DFT results

delafossite copper(I) gallium oxide (R$\bar{3}$m), 20 GPa / DFT (PBEsol) (remark: doubtful) / linear expansion coefficient α$_{∥c}$ at room temperature -0.720 10⁻⁶/K